First-principles data

DFT (LDA) run on tetragonal P42/nmc ZrO₂ with La and Mo substituting 12.5% and 6.25% of the cations, respectively, stress-free, one quasi-random Zr26La4Mo2O64 cell (remark: not checked against measurements; the tetragonal cell is distorted, and is tetragonal only on average) finished: shortest edge of the pseudocubic cell = 5.094 Å, middle edge of the pseudocubic cell = 5.134 Å, longest edge of the pseudocubic cell = 5.172 Å
RPBE//r²SCAN+rVV10 run on α-AlF3(01-12) at its sixfold site, ligand transfer F* + AlCl(CH3)2 → CH3* + AlFCl(CH3), which hands CH3 to a top Al atom (originally bonded to 6 F; already with 2 CH3 in place of as many F), 1.92 nm² cell (remark: r2SCAN+rVV10 missed its lab check on barriers; a higher saddle may lie on the way; a lower path may exist; other bonds change too; the barrier may be largely the molecule's release from another site) finished: activation barrier (from the adsorbed state) = 1.22 eV, transition-state energy (relative to the separated reactants) = 0.34 eV, reverse barrier (from an intermediate) = 0.52 eV, overall barrier (largest rise from any state to a later one, desorption included) = 1.47 eV